{"compound": "Ti3NiSi4", "space_group": "Pm, No. 6", "system": "pressurized to 5 GPa", "method": "PET-OMat-S (machine-learned potential)", "volume [Å³ per atom]": 13.7}